When the zirconium nickel silicide ZrNi₃Si₂ (C2/m, no. 12) is calculated with r2SCAN-L (remark: doubtful: it includes the strain energy of another functional's geometry), the formation energy is -0.70 eV per atom.
When the radium strontium lead arsenide RaSr₂Pb₆As₆ (P3̄1m, no. 162) is calculated with PET-MAD-S 1.6 (machine-learned potential), the elastic constant C44 is 16.73 GPa, the Poisson's ratio (Hill average) is 0.401, the longitudinal speed of sound in a polycrystal is 2.495 km/s, the transverse speed of sound in a polycrystal is 1.014 km/s and the elastic Debye temperature is 107.7 K.
When Ag2MgSiO4 (I-4) is calculated with PBEsol, the computed band gap is 0.59 eV.
We ran HSE06 on the hafnium zirconium iron arsenide Hf₄Zr₂FeAs₂ (Amm2, no. 38) (remark: doubtful: it includes the strain energy of another functional's geometry) and found that its formation energy is -0.54 eV per atom.
We ran HSE06 on the magnesium sodium tin telluride MgNa₂SnTe₄ (I4̄, no. 82) (remark: doubtful: it relaxed to a cell whose proportions differ from the given one's by over 8%; without LO-TO splitting) and found that its highest zone-center phonon frequency is 254 cm⁻¹.
When Cu7Cd (Fm-3m) is calculated with M06-SX, the density of states within about 0.2 eV of the Fermi level is 0.213 states/eV per atom.
We ran PBEsol+DMFT on the Co-Al compound Co₃Al₂ (R3̄m, no. 166) (+1.6% uniaxial strain along [0001], other dimensions held) and found that its computed band gap is 0.00 eV.
We ran PET-OMat-S (machine-learned potential) on the Mg-Pd-Sn compound MgPd₅Sn (P4/mmm, no. 123) and found that its volume is 17.4 Å³ per atom.
We ran PBEsol on the Mn-Co-Ni-Pd compound Mn₈Co₁₀NiPd (I4/mmm, no. 139) (at 2.5 GPa) and found that its volume is 11.0 Å³ per atom.
When UBC (Cmcm) is calculated with r2SCAN+D3(BJ)+SOC, the density of states within about 0.2 eV of the Fermi level is 1.365 states/eV per atom.
When the lead sulfide Pb₂S₃ (P2₁/c, no. 14) (at 1 GPa) is calculated with HSE06, the computed smallest direct gap is 0.654 eV.
We ran PET-OMat-S+D3(BJ) (machine-learned potential) on ReMoVSe5Te (Cm) (+5.4% shear strain between [010] and [100]) and found that its energy relative to the unstrained cell is 5.359 meV/atom and its shear stress is 1.548 GPa.